Calculated properties

compound  symmetry  theory  result
Br7 Ce2 Na2  Imm2  r²SCAN+U  net magnetic moment μ 0.27 μB/atom
Mg4 Pt3 Rh1  P4/mmm  r2SCAN meta-GGA  optical reflectivity R at 450 nm 60 %; optical reflectivity R at 550 nm 65 %; optical reflectivity R at 633 nm 72 %; optical reflectivity R at 650 nm 71 %
Cr1 Hf2 Mo3  R3̄m  r2SCAN meta-GGA  magnitude of the spin contribution to the hafnium magnetic moment in the presence of SOC 0.16 Bohr magnetons; magnitude of the spin contribution to the chromium magnetic moment in the presence of SOC 1.90 Bohr magnetons
Cu4 Li5 P6  Immm  r2SCAN meta-GGA  copper 3d density of states at the Fermi energy per eV per copper atom 0.15; phosphorus 3p density of states at the Fermi energy per eV per phosphorus atom 0.38